DFT results

[BEEF-vdW] monoclinic hafnium niobium telluride Hf2NbTe6 (space group C2/m): cell volume per atom = 31.4 Å^3/atom